According to DD-PBE0, low-density amorphous InGaZnO4 (4.75 g/cm³) with one O atom replaced by N (remark: a learned potential made the glass; not checked against measurements, and a related check on crystals missed) has a standard deviation over sites of the Fermi level at which charge states +1 and -1 have equal formation energy of 0.20 eV and a standard deviation over sites of the (+1/-1) transition level above the valence band maximum of 0.27 eV.